Computed values

At the r2SCAN meta-GGA level, an In atom (bonded to 5 O; 3.86 Å from the defect) at an O vacancy (charge 0; the missing O was bonded to 1 In, 1 Ga and 1 Zn; nearest metals Zn at 1.6 Å, Ga at 1.9 Å, In at 1.9 Å, Ga at 2.6 Å and Ga at 3.0 Å) in InGaZnO4 (amorphous) (remark: not checked against measurements; a learned potential made the glass; with the core hole its sign may differ) shows an In 1s BE shift (initial state only) vs. mean In BE of the defect-free film of -0.29 eV and an In 1s binding energy shift without final-state effects, relative to the same atom in the absence of the defect of -0.06 eV.